B2GP-PLYP-D3(BJ)//ωB97X-D3(BJ) run on the gas-phase dissociative electron attachment e⁻ + CHFClI → CHFCl + I⁻ (remark: not checked against measurements) finished: thermochemical threshold at 0 K = -0.91 eV
rev-vdW-DF2 run on elementary step NCCN* → 2CN* on the Mo(321) surface finished: length of the breaking C-C bond at the TS = 1.66 Å, imaginary frequency of the transition state (magnitude, rigid slab) = 200 1/cm, net QTAIM charge on the adsorbate in the transition state = -2.48 e, zero-point energy contribution to the forward activation barrier = -0.03 eV
scalar-relativistic Hartree-Fock run on isolated system of one neutral oxygen atom and one neutral sulfur atom, lowest electronic state found, head-on collision, by centre-of-mass energy (remark: not checked against measurements) finished: minimum internuclear distance at a collision energy of 1 eV = 1.197 Å, minimum internuclear distance at a collision energy of 3 eV = 1.151 Å, minimum internuclear distance at a collision energy of 10 eV = 1.055 Å, minimum internuclear distance at a collision energy of 30 eV = 0.921 Å, minimum internuclear distance at a collision energy of 100 eV = 0.739 Å, minimum internuclear distance at a collision energy of 300 eV = 0.531 Å
G₀W₀@r2SCAN + r2SCAN relaxation energies run on InAl7N8 (Cm), Ru on In's site, an ordered alloy (remark: less sure for a partly filled d or f shell; the host's gap may be too narrow; not converged with the cell's size; not checked against measurements) finished: ε(2+/1+) − Ev = 1.24 eV, ε(1+/0) − Ev = 3.13 eV
r2SCAN+rVV10 run on ZrO₂:Sb (Pca2₁, 6.25% cation-site substitution, 1.56% of O sites vacant for charge balance), stress-free, one quasi-random Zr30Sb2O63 cell, uniform polarization reversal with oxygen crossing the cation planes, through Pbcm finished: mean anion displacement between the two polarization states, relative to the cations = 0.715 Å, mean effective charge of an anion over its switching displacement = -2.08 e
r2SCAN-D4//ωB97X-D3(BJ) run on the gas-phase dissociative electron attachment e⁻ + AsO2(OH) → AsO(OH) + O⁻ (remark: not checked against measurements) finished: thermochemical threshold at 0 K = 1.51 eV
HSE run on a regular Al-O bond near the interface of amorphous Al2O3 on bixbyite In2O3(001), 2.8 Å into the amorphous Al2O3 from interface 1, total charge 0, reaction: Al-O + H2 → Al-H + H-O (remark: one path at one site in one model; the bonds that change differ from those named; not checked against measurements) finished: Ea (forward) = 0.87 eV, reverse barrier = 0.71 eV, EFS − EIS = 0.16 eV
DD-RSH-CAM run on hexagonal CdS, oxygen interstitial defect (remark: a lower state may be missing; this method missed its lab check) finished: q_max (stable charge states) = 1 e, minimum stable charge q_min = 0.00 e